Formula	Space group	System	Functional	Remark	Magnetic moment [μB per atom]	lab value
TiMnCo6	P4/mmm	+1.5% biaxial strain in the (001) plane	LDA	-	0.01	-
HgCoC₄N₄Se₄	I-4	(001) in-plane biaxial strain of +0.8%	r2SCAN	doubtful: it relaxed to a cell whose proportions differ from the given one's by over 8%	0.21	-
RbCoBiCl₆	P312	FM state	SCAN	-	0.33	-
Fe₂B	I4/mcm	moments aligned in the same direction	r2SCAN	-	1.55	Fe2B (I4/mcm): saturation moment per atom 1.27 μB (extrapolated to 0 K)
SrMnO₃	R-3c	-	LAK	not the ground state	0.61	-
Sr₄TiRuO₈	Cmmm	-	HSE06	-	0.14	-
HFeOSe	Pm	-3% biaxial strain in the (010) plane	revTPSS	-	0.06	-
VSnS₂Se₂	Pm	-	LDA	-	0.09	-
NiCo₂Cu₂Al	Imm2	at the lattice parameters of IrCo₂Cu₂Al	PBEsol	-	0.52	-
CoPt₇	Fm-3m	(001) biaxial strain, ε_∥ = +2%, ε_⊥ = 0	LDA	doubtful	0.46	-
Ba₂SrFeSe₆	I4/m	-	PBEsol	-	0.39	-
Co3AgCu3	Imm2	-	v2-sregTM	-	0.70	-
UPdAl	P-62m	-	r2SCAN	-	0.86	-
FeNi5Pd	Imm2	-	r2SCAN	-	0.98	-
MnTiVSe₄	Cm	90° spiral magnetic order	WC	-	0.00	-
Cr₃Co	Cmcm	-	r2SCAN	doubtful	0.77	-